Calculated properties

## 2×1-reconstructed Si(100) with each dimer atom terminated by one H, reaction Si-H* + SiCl4 → Si-SiCl3* + HCl (ligand exchange on a hydrogen-ended surface), 1.18 nm² supercell
transition-state theory on ωB97M-V//r2SCAN+rVV10 results
remark: not checked against measurements
log10[k(300 °C)/s⁻¹], starting from the adsorbed state: -5.9
log10[k(400 °C)/s⁻¹], starting from the adsorbed state: -3.1

## amorphous SiO2 with 4.1 OH per nm², reaction O-H* + O-GaEt2* → (O)2GaEt* + C2H6 (later ligand exchange; following O-H* + GaEt3 → O-GaEt2* + C2H6; the grafted Ga is bonded to one O and one OH of the surface), 1.45 nm² cell
transition-state theory on ωB97M-V//r2SCAN+rVV10 with a CCSD(T) cluster correction results
remark: r2SCAN+rVV10 missed its lab check on barriers; one patch of a glass that a learned potential made
lg(k/s⁻¹) at 100 °C: -2.7
lg(k/s⁻¹) at 200 °C: 0.5
lg(k/s⁻¹) at 300 °C: 2.6
lg(k/s⁻¹) at 400 °C: 4.0